Computed values

optB88-vdW predicts that monoclinic Mo$_{4}$Te$_{5}$S$_{3}$ in Cm (+4.5% shear strain between [001] and [010]) has a calculated bandgap energy of 0.65 eV.